First-principles data

When CrHfNb (space group Imma, no. 74) is calculated with DFT (r2SCAN), the average QTAIM charge of Hf is 1.10 e, the average QTAIM charge of Nb is -0.54 e and the average QTAIM charge of Cr is -0.56 e.